Calculated properties

| Compound | Symmetry | Method | Result |
|---|---|---|---|
| Ag$_{6}$HgF$_{12}$ | R-3 | r²SCAN | saturation magnetization 0.16 T; spin polarization ratio at the Fermi level -100 % |
| CrN | F-43m | r²SCAN | saturation magnetization 1.17 T; spin polarization ratio at the Fermi level -3 % |
| Tl$_{2}$MnV$_{2}$Se$_{6}$ | C2/m | r2SCAN+rVV10 | saturation magnetization 0.31 T; spin polarization ratio at the Fermi level 95 % |
| Rb2KThF8 | I-4m2 | r²SCAN | saturation magnetization 0.049 T |